Relaxed structures from a DFT study of As on P's site at the In core of the 30° Shockley partial in InP (F-43m)

They can include metastable forms and reference structures, such as a clean host or a free molecule. Learned potentials proposed many of the starting structures, and made any amorphous part.

The host after the guest has left (288 In and 288 P atoms), relaxed in r2SCAN:
576
Lattice="22.3452 -20.4671 0.9988 21.172 20.4671 -0.9253 0 0 16.707" pbc="T T T"
P 13.006 9.791 -0.402
In 27.552 7.218 -0.251
P 27.514 9.774 -0.254
In 15.435 10.631 -0.273
In 29.91 10.638 -0.335
P 17.895 6.388 -0.224
P 25.145 6.372 -0.19
In 20.314 7.227 -0.188
P 20.285 9.782 -0.205
In 22.698 10.628 -0.201
P 15.466 13.192 -0.248
P 22.7 13.185 -0.163
In 17.89 14.042 -0.168
In 25.105 14.035 -0.197
P 22.812 2.967 -0.102
In 25.22 3.816 -0.126
P 17.963 16.6 -0.069
P 25.131 16.591 -0.114
In 20.387 17.47 -0.054
In 15.858 0.442 0.038
In 22.943 0.413 0.035
P 13.522 -0.48 0.142
P 18.296 -3.831 0.209
In 20.703 -2.983 0.176
In 27.997 -2.981 0.246
In 13.549 -3.036 0.296
P 30.534 -7.221 0.394
P 32.988 -3.716 0.379
In 11.177 -6.569 0.486
In 32.95 -6.297 0.488
P 11.227 -4.053 0.496
In 33.541 0.626 0.489
P 8.738 -7.286 0.623
In 6.347 -3.005 0.74
In 35.46 -2.949 0.825
P 6.396 -0.442 0.874
In 4.062 0.47 0.994
P 42.969 -0.44 1.108
In 40.573 0.421 1.185
P 4.409 3.005 1.246
P 35.781 -0.451 1.263
In 6.86 3.835 1.306
P 6.923 6.391 1.423
In 35.918 3.896 1.484
P 35.98 6.445 1.547
P 9.977 -0.638 1.633
In 9.361 7.208 1.62
P 11.893 2.922 1.72
P 33.578 3.007 1.698
In 31.15 7.287 1.722
P 31.132 9.833 1.741
In 11.795 10.675 1.666
In 14.302 3.827 1.847
P 14.244 6.384 1.767
P 28.764 6.389 1.833
P 16.654 9.786 1.827
In 26.312 10.625 1.841
In 28.825 3.828 1.872
P 21.524 6.377 1.907
In 16.669 7.229 1.854
In 23.936 7.223 1.896
P 23.904 9.779 1.885
In 19.075 10.631 1.883
P 19.094 13.189 1.92
P 26.306 13.182 1.876
In 21.508 14.044 1.936
P 19.183 2.976 1.958
P 26.428 2.967 1.966
In 21.596 3.822 1.974
P 21.569 16.601 2.028
In 23.979 17.468 2.001
P 24.179 -0.441 2.123
P 31.551 -0.338 2.09
In 12.244 0.411 2.145
In 19.346 0.427 2.138
In 26.581 0.412 2.093
In 21.94 -16.618 2.248
P 16.945 -0.427 2.188
P 19.534 -17.483 2.293
P 22.009 -14.059 2.336
In 24.424 -13.207 2.342
In 21.997 -6.39 2.343
P 21.931 -3.836 2.268
In 17.102 -2.98 2.302
In 24.345 -2.992 2.277
In 17.208 -13.188 2.391
P 17.206 -10.634 2.426
P 24.449 -10.647 2.374
In 19.613 -9.79 2.376
In 26.87 -9.799 2.419
P 19.586 -7.235 2.36
P 26.866 -7.238 2.389
In 14.753 -6.405 2.45
P 14.708 -3.848 2.411
P 29.258 -3.817 2.357
In 31.664 -2.86 2.391
In 29.289 -6.377 2.46
In 9.963 -3.104 2.479
P 31.728 -10.684 2.565
In 12.376 -9.82 2.568
P 12.357 -7.269 2.611
P 34.162 -7.217 2.6
In 7.533 -6.437 2.718
In 36.598 -6.406 2.833
P 7.56 -3.885 2.777
In 7.827 0.431 2.804
P 36.657 -3.847 2.923
In 39.095 -2.993 3.019
P 2.983 -0.439 3.103
In 0.596 0.436 3.164
P 39.341 -0.441 3.254
In 36.952 0.458 3.322
P 8.137 2.931 3.378
P 37.11 3.011 3.556
In 10.594 3.727 3.748
In 32.375 3.904 3.733
P 10.586 6.311 3.731
In 34.769 7.255 3.651
P 32.355 6.454 3.794
In 13.002 7.215 3.837
P 13.006 9.789 3.775
In 29.924 10.66 3.836
In 27.553 7.236 3.919
P 27.524 9.792 3.921
In 15.433 10.636 3.906
P 15.459 13.198 3.932
P 15.526 2.971 3.973
P 30.013 2.988 3.976
In 17.953 3.818 4.03
In 25.216 3.824 4.041
P 17.888 6.375 3.955
P 25.149 6.38 3.983
In 20.307 7.222 3.99
P 20.287 9.78 3.972
In 22.701 10.632 3.976
P 22.717 13.192 4.013
In 17.883 14.043 4.008
In 25.126 14.051 3.979
In 30.166 0.425 4.062
P 22.814 2.97 4.069
P 17.947 16.602 4.104
P 25.193 16.613 4.06
In 20.368 17.463 4.124
P 20.579 -0.438 4.212
P 27.773 -0.441 4.211
In 15.658 0.426 4.238
In 22.973 0.418 4.196
P 23.134 -17.473 4.336
In 25.554 -16.61 4.341
In 18.341 -16.615 4.393
P 25.63 -14.054 4.435
In 20.803 -13.202 4.429
P 23.213 -7.238 4.438
P 18.317 -3.842 4.383
P 25.575 -3.839 4.384
In 20.719 -2.99 4.35
In 27.998 -2.987 4.415
P 13.22 -0.436 4.371
P 18.395 -14.054 4.471
In 28.054 -13.208 4.503
P 20.817 -10.643 4.463
P 28.091 -10.646 4.52
In 15.999 -9.804 4.525
In 23.231 -9.796 4.458
P 15.974 -7.251 4.52
In 18.377 -6.396 4.451
In 25.633 -6.396 4.465
P 32.966 -3.744 4.543
In 13.476 -2.987 4.477
P 13.6 -10.666 4.621
In 30.518 -9.796 4.632
P 30.529 -7.223 4.571
In 11.114 -6.36 4.672
In 32.95 -6.326 4.662
P 11.058 -3.768 4.69
P 8.732 -7.255 4.799
In 6.436 -2.998 4.908
In 35.413 -2.999 5.003
P 6.743 -0.439 4.998
In 4.298 0.429 5.138
P 42.891 -0.445 5.292
P 35.72 -0.448 5.405
In 40.505 0.433 5.36
P 4.448 2.983 5.412
In 6.886 3.819 5.464
P 6.934 6.381 5.586
In 35.981 3.906 5.673
P 35.97 6.449 5.74
In 33.541 0.666 5.798
In 9.366 7.208 5.788
In 11.797 10.674 5.843
P 11.843 2.887 5.928
P 33.558 3.146 5.874
P 14.231 6.361 5.948
In 31.144 7.28 5.885
P 31.13 9.828 5.909
In 14.275 3.796 6.036
In 28.798 3.844 6.045
P 28.753 6.398 6.007
In 16.659 7.216 6.03
P 16.651 9.777 6
In 26.31 10.62 6.018
P 19.189 2.974 6.13
P 26.41 2.971 6.139
In 21.6 3.821 6.148
P 21.526 6.375 6.082
In 23.937 7.221 6.071
P 23.902 9.776 6.061
In 19.072 10.627 6.057
P 19.096 13.186 6.09
P 26.3 13.174 6.059
In 21.511 14.043 6.107
P 31.369 -0.442 6.234
P 21.577 16.602 6.191
In 23.987 17.477 6.157
P 16.964 -0.438 6.283
P 24.151 -0.445 6.306
In 19.357 0.424 6.27
In 26.544 0.417 6.271
In 21.93 -16.613 6.43
P 19.52 -17.477 6.476
P 22.002 -14.055 6.513
In 24.416 -13.198 6.521
P 19.581 -7.237 6.545
In 21.994 -6.394 6.523
P 14.708 -3.859 6.536
P 21.926 -3.839 6.453
P 29.251 -3.821 6.541
In 17.1 -2.99 6.457
In 24.34 -2.995 6.456
In 17.206 -13.189 6.573
P 17.201 -10.636 6.612
P 24.446 -10.641 6.55
In 19.611 -9.793 6.557
In 26.869 -9.798 6.6
P 26.863 -7.238 6.567
In 14.757 -6.414 6.606
In 29.287 -6.385 6.643
In 31.69 -2.982 6.605
In 12.105 0.403 6.567
P 31.73 -10.684 6.738
In 12.374 -9.829 6.7
P 12.359 -7.28 6.698
P 34.161 -7.219 6.782
In 7.527 -6.45 6.907
In 9.928 -3.103 6.919
In 36.592 -6.392 7.012
P 7.529 -3.903 6.999
P 36.637 -3.826 7.112
In 39.085 -2.999 7.195
P 3.01 -0.427 7.19
In 7.688 0.448 7.231
In 0.613 0.436 7.278
P 39.279 -0.44 7.428
In 36.89 0.454 7.575
P 8.094 2.967 7.58
P 9.936 -0.63 7.745
P 37.094 3.007 7.762
In 34.761 7.284 7.846
In 10.564 3.747 7.944
P 10.577 6.325 7.91
In 32.336 3.924 7.999
P 32.348 6.469 7.965
In 12.999 7.218 8.014
P 13.007 9.791 7.952
In 29.91 10.637 8.008
P 15.556 2.975 8.146
P 29.981 3.002 8.142
P 17.896 6.386 8.13
In 27.545 7.223 8.105
P 20.286 9.781 8.148
P 27.512 9.777 8.1
In 15.434 10.637 8.078
P 15.464 13.201 8.099
P 22.806 2.966 8.249
In 17.97 3.835 8.203
In 25.21 3.819 8.227
P 25.14 6.374 8.163
In 20.315 7.225 8.166
In 22.7 10.626 8.154
P 22.702 13.183 8.191
In 17.891 14.044 8.178
In 25.107 14.033 8.157
P 25.134 16.589 8.238
In 30.129 0.459 8.286
P 17.963 16.603 8.268
In 20.388 17.471 8.292
P 20.527 -0.435 8.394
P 27.751 -0.443 8.363
In 15.861 0.442 8.392
In 22.93 0.412 8.376
P 23.143 -17.475 8.501
In 25.564 -16.613 8.5
In 20.7 -2.986 8.527
P 13.524 -0.481 8.496
In 18.33 -16.618 8.578
P 25.633 -14.057 8.601
In 20.798 -13.206 8.609
P 20.816 -10.648 8.641
In 23.23 -9.8 8.638
P 23.212 -7.243 8.616
In 18.362 -6.391 8.63
In 25.631 -6.398 8.644
P 18.293 -3.834 8.562
P 25.571 -3.842 8.559
In 13.549 -3.036 8.649
In 27.99 -2.987 8.603
P 18.389 -14.059 8.652
In 28.062 -13.222 8.67
P 28.092 -10.657 8.694
In 15.984 -9.795 8.706
P 15.954 -7.238 8.701
P 13.573 -10.628 8.8
In 30.518 -9.804 8.809
P 30.527 -7.231 8.752
In 11.177 -6.571 8.839
In 32.95 -6.335 8.849
P 11.227 -4.054 8.85
P 32.981 -3.755 8.754
P 8.738 -7.286 8.973
In 6.349 -3.006 9.093
In 35.423 -2.916 9.203
P 6.401 -0.443 9.226
In 4.07 0.471 9.344
P 42.942 -0.436 9.442
In 40.539 0.424 9.503
P 35.581 -0.378 9.609
P 4.412 3.005 9.599
In 6.863 3.834 9.66
P 6.924 6.39 9.777
In 35.911 3.887 9.877
P 35.966 6.436 9.914
P 9.979 -0.639 9.988
In 9.361 7.207 9.974
In 11.797 10.67 10.024
P 11.894 2.922 10.074
P 33.516 3.105 10.056
P 14.245 6.384 10.121
In 31.138 7.295 10.064
P 31.128 9.839 10.086
In 14.304 3.827 10.201
P 28.757 6.388 10.187
In 16.67 7.229 10.206
P 16.655 9.786 10.175
P 23.905 9.778 10.241
In 19.076 10.631 10.234
In 26.313 10.624 10.198
P 26.306 13.181 10.232
P 19.185 2.974 10.313
P 26.417 2.969 10.319
In 21.599 3.82 10.332
In 28.814 3.829 10.266
P 21.526 6.375 10.263
In 23.938 7.221 10.255
P 19.095 13.189 10.267
In 21.509 14.044 10.287
P 31.273 -0.451 10.36
In 26.534 0.415 10.436
P 21.57 16.602 10.374
In 23.98 17.468 10.351
P 16.948 -0.427 10.543
P 24.144 -0.448 10.467
In 12.247 0.411 10.499
In 19.35 0.425 10.494
P 19.526 -17.485 10.646
In 21.934 -16.62 10.6
P 21.922 -3.841 10.62
In 24.335 -2.997 10.631
P 22.003 -14.063 10.688
In 24.42 -13.212 10.696
P 24.443 -10.653 10.727
In 19.607 -9.796 10.731
P 26.854 -7.25 10.744
P 19.58 -7.24 10.714
In 21.991 -6.396 10.696
P 29.228 -3.842 10.722
In 17.102 -2.981 10.656
In 17.198 -13.194 10.752
P 17.199 -10.64 10.781
In 26.864 -9.809 10.774
In 14.752 -6.405 10.803
In 29.276 -6.399 10.822
P 14.709 -3.848 10.764
In 9.964 -3.104 10.832
In 31.644 -2.951 10.769
In 33.509 0.659 10.838
P 31.728 -10.685 10.919
In 12.375 -9.821 10.924
P 12.357 -7.27 10.965
P 34.166 -7.223 10.963
In 7.534 -6.438 11.07
P 7.561 -3.886 11.131
In 36.599 -6.397 11.179
In 7.828 0.43 11.159
P 36.659 -3.836 11.269
In 39.106 -3.008 11.365
P 2.981 -0.439 11.446
In 0.593 0.436 11.495
P 39.355 -0.457 11.58
In 36.958 0.377 11.685
P 8.137 2.93 11.733
P 37.095 2.958 11.919
In 34.772 7.262 12.025
In 10.594 3.726 12.102
P 10.585 6.31 12.085
P 32.338 6.52 12.15
P 13.007 9.787 12.132
In 32.372 3.99 12.161
In 13.002 7.214 12.192
In 29.923 10.66 12.188
P 15.527 2.971 12.327
P 30.03 2.959 12.326
P 17.888 6.375 12.308
P 25.152 6.376 12.341
In 20.308 7.223 12.345
In 27.558 7.23 12.284
P 20.286 9.781 12.325
P 27.525 9.788 12.277
In 15.433 10.632 12.254
In 22.701 10.633 12.331
P 15.461 13.193 12.274
In 25.124 14.052 12.333
P 22.819 2.969 12.428
In 17.954 3.818 12.385
In 25.224 3.819 12.41
P 22.714 13.194 12.367
In 17.885 14.036 12.358
P 25.19 16.614 12.414
In 30.066 0.372 12.451
P 17.955 16.592 12.451
In 20.372 17.463 12.472
P 27.682 -0.46 12.552
P 20.583 -0.438 12.571
In 15.662 0.426 12.593
In 22.977 0.417 12.562
P 23.133 -17.474 12.684
In 18.313 -16.628 12.745
In 25.553 -16.611 12.692
P 25.556 -3.852 12.738
P 18.317 -3.841 12.737
In 20.719 -2.99 12.705
P 13.222 -0.435 12.725
P 18.387 -14.066 12.826
P 25.63 -14.055 12.788
In 20.795 -13.21 12.783
P 20.811 -10.65 12.817
In 23.225 -9.803 12.813
P 23.204 -7.246 12.792
In 18.377 -6.396 12.806
In 25.623 -6.406 12.821
In 13.476 -2.986 12.831
In 27.975 -2.997 12.784
In 28.054 -13.208 12.856
P 28.092 -10.647 12.873
In 16 -9.801 12.882
P 15.974 -7.249 12.875
P 30.533 -7.223 12.928
P 32.992 -3.731 12.905
P 13.602 -10.66 12.978
In 30.519 -9.795 12.987
In 11.114 -6.359 13.026
In 32.955 -6.314 13.02
P 11.059 -3.768 13.044
P 8.732 -7.255 13.151
In 6.434 -3 13.261
In 35.458 -2.96 13.37
P 6.737 -0.439 13.351
In 4.291 0.428 13.488
P 42.909 -0.446 13.627
In 40.529 0.433 13.686
In 33.553 0.655 13.701
P 35.839 -0.462 13.834
P 4.446 2.983 13.764
In 6.884 3.818 13.817
P 6.934 6.38 13.94
In 35.95 3.873 14.036
P 35.978 6.43 14.097
In 9.365 7.208 14.142
P 33.542 3.15 14.237
In 11.794 10.679 14.198
P 11.842 2.887 14.282
P 14.231 6.36 14.302
In 31.134 7.3 14.258
P 31.127 9.844 14.268
In 14.274 3.796 14.39
In 28.842 3.811 14.417
P 21.527 6.376 14.437
P 28.76 6.377 14.364
In 16.658 7.217 14.383
In 23.939 7.22 14.427
P 16.65 9.778 14.352
P 23.902 9.776 14.415
In 19.071 10.628 14.411
In 26.311 10.62 14.372
P 19.093 13.187 14.446
P 26.299 13.175 14.413
P 31.36 -0.403 14.529
P 19.191 2.976 14.486
P 26.433 2.969 14.502
In 21.603 3.821 14.505
In 21.508 14.045 14.46
P 21.573 16.604 14.546
In 23.983 17.479 14.512
P 16.968 -0.436 14.639
In 19.362 0.425 14.63
P 24.161 -0.443 14.673
In 26.558 0.416 14.658
P 19.517 -17.477 14.819
In 21.925 -16.614 14.777
P 21.925 -3.839 14.808
In 17.102 -2.988 14.812
In 24.338 -2.995 14.813
P 22.003 -14.057 14.864
In 17.203 -13.192 14.929
In 24.416 -13.199 14.873
P 24.446 -10.642 14.903
In 19.611 -9.793 14.912
P 19.581 -7.237 14.899
P 26.863 -7.239 14.919
In 21.993 -6.394 14.878
P 14.71 -3.856 14.891
P 29.254 -3.819 14.891
In 31.679 -2.912 14.931
In 12.103 0.403 14.92
P 17.204 -10.637 14.966
In 26.868 -9.798 14.953
In 14.758 -6.411 14.96
In 29.286 -6.379 14.995
P 31.729 -10.684 15.093
In 12.374 -9.823 15.056
P 12.36 -7.275 15.053
P 34.162 -7.214 15.138
In 7.527 -6.452 15.262
In 9.927 -3.103 15.272
In 36.602 -6.413 15.362
P 7.528 -3.905 15.353
P 36.669 -3.861 15.454
P 3.006 -0.426 15.544
In 39.107 -3.009 15.55
In 0.608 0.437 15.631
In 7.682 0.447 15.584
P 39.414 -0.466 15.783
In 37.037 0.386 15.937
P 8.091 2.966 15.934
P 9.932 -0.629 16.097
P 37.111 2.967 16.105
In 34.767 7.293 16.19
In 10.561 3.746 16.297
P 10.576 6.324 16.263
P 32.353 6.494 16.324
In 32.402 3.95 16.387
In 12.997 7.219 16.367
P 15.555 2.976 16.5
P 30.042 2.98 16.509
In 17.968 3.837 16.555
P 27.81 -0.434 16.735
In 30.23 0.413 16.701
P 20.537 -0.431 16.754
P 23.14 -17.474 16.851
In 18.325 -16.625 16.929
In 25.562 -16.613 16.852
P 25.577 -3.838 16.913
P 18.397 -14.063 17.003
P 25.634 -14.056 16.954
In 20.802 -13.207 16.962
In 28.062 -13.219 17.023
P 28.095 -10.653 17.047
P 20.82 -10.647 16.995
In 23.233 -9.797 16.992
P 23.217 -7.24 16.969
In 18.365 -6.387 16.984
In 25.635 -6.394 16.996
In 15.989 -9.789 17.058
P 15.957 -7.233 17.055
P 13.579 -10.619 17.152
In 30.52 -9.795 17.162
